Simulation summary

Compound & Space group & Functional & Result \\
\hline
potassamide & P2$_{1}$/m & r2SCAN+rVV10 & net magnetic moment 0.00 μB per atom \\
BiCl3 & R32 & r2SCAN+D4 & density-of-states mass of the electrons 1.38 mₑ; electrons' least distance to the next band, among the states near their edge 0.00 eV; electron mass in the lightest direction 0.50 mₑ; electron mass in the heaviest direction 0.80 mₑ; electrons' distance to the next band at their edge 0.00 eV; density-of-states mass of the holes 0.70 mₑ \\